First-principles data

compound; case; functional; remark; ground-state intrinsic atomic orbital (IAO) charge on the nitrogen atom [e]
Al2SiO5 on GaN(0001); "N atom (bonded to 1 Ge at 1.81 Å and 3 Ga at 1.98 to 2.13 Å; bonded to the added Ge; 1.5 Å into the GaN from the interface at the Ga face (0001) of GaN) at a Ga dangling bond (backed by three N) with Ge in place of the Ga (charge +2; 1.3 Å into the GaN from the interface at the Ga face (0001) of GaN) in a stack"; HSE06; one small model of the interface; -0.84